{"compound": "Sc3In3TiSe8", "space_group": "R-3m, #166", "method": "r2SCAN+rVV10", "C11 [GPa]": 90.2, "C12 [GPa]": 22.1, "C13 [GPa]": 19.3, "C33 [GPa]": 61.5, "C44 [GPa]": 27.0, "C14 [GPa]": -9.6}
{"compound": "Mg3N2", "space_group": "R-3c", "method": "r²SCAN", "bulk modulus [GPa]": 122}
{"compound": "CaCu5", "space_group": "R32, #155", "method": "r²SCAN", "real relative permittivity (n² − k²) at 633 nm": -6.0, "imaginary part of the dielectric function at 633 nm": 9.8}
{"compound": "YRuAl11", "space_group": "C2/m", "method": "r²SCAN", "hyperbolic bandwidth [eV]": 0.00, "⟨ε2^inter⟩ (800–2500 nm)": 73}